| formula | space group | case | method | remark | result |
|---|---|---|---|---|---|
| Ti4C2AsP | P-6m2 | - | DFT (PBEsol) | without LO-TO splitting | highest zone-center phonon frequency 597 cm-1 |
| Sc$_2$Pt$_2$Ga(100) | No. 71 | 8.5 Å thick film | r2SCAN meta-GGA | - | surface energy 1.6 J/m2 |
| Bi$_2$AsS(11$\bar{2}$0) | No. 166 | 6.0 Å thick film | r2SCAN meta-GGA | doubtful | density of states within about 0.2 eV of the Fermi level 0.397 states/eV per atom |
| stannite Cu2HgSnSe4 | I-42m | Ta substituting for Sn, 1 in 4 | AM05 | doubtful | net spin moment of the cell 0.450 μB; largest spin moment on one atom 0.172 μB |
| Sr$_2$PdZn(11$\bar{2}$0) | No. 160 | 6.6 Å thick film | HSE06 hybrid DFT | - | work function 2.9 eV |
| Ga$_3$AlAs$_2$Sb$_2$(010) | No. 8 | 4.2 Å thick film | HSE06 hybrid DFT | - | computed smallest direct gap 2.228 eV |
| Ba7PbSi4O16 | Pm | - | SCAN+rVV10 | doubtful: it includes the strain energy of another functional's geometry | formation energy -3.2 eV/atom |
| Ca5Ir2Bi | Fmmm | neutral Ir-on-Ca antisite (14-fold site), 32-atom cell, from the pure elements | N12 | doubtful: it includes the strain energy of another functional's geometry | formation energy 1.4 eV |
| Nb$_4$CrSi$_3$(101) | No. 140 | 4.4 Å thick film | r2SCAN meta-GGA | - | computed band gap 0.0 eV |
| Ba$_2$HgSbBi(100) | No. 36 | 7.4 Å thick film | r2SCAN meta-GGA | - | computed smallest direct gap 0.959 eV |
| Te$_2$As$_2$S | No. 2 | - | r2SCAN+D3(BJ) | - | formation energy 0.0 eV/atom |
| La$_8$Sb$_2$SeS$_5$ | No. 69 | - | DFT (PBEsol) | - | density of states within about 0.4 eV of the Fermi level 0.521 states/eV per atom; energy of mixing from La4SbSe3 and La4SbS3 in the Pmmm structure 10.19 meV/atom |